Computed values

Calculations on CuAu-ordered Ga$_2$SbAs [P-4m2] with RPBE (remark: doubtful: it includes the strain energy of another functional's geometry) yield a ΔE$_{mix}$ vs. F-43m GaAs and F-43m GaSb of 27.93 meV atom⁻¹.